Task: estimate the HSE06 result for the (103) surface of MgNi2O3 (space group Immm) (ending in MgNi2O3 over MgNi2O3, from the bulk band edges).
Answer: ionization energy 5.68 eV